Calculated properties

Q: What does r²SCAN give for BeCdSi2P4 in I-4?
A: The G is 56 GPa and the E is 139 GPa.

Q: What does r²SCAN's bands fitted to HSE06's (with spin-orbit coupling) give for wurtzite AlAs (temperature: 300, bands: hse06, carriers: holes, doping: 19)?
A: The band-gap energy of the bands employed, from HSE06 with spin-orbit coupling (SOC) is 2.29 eV.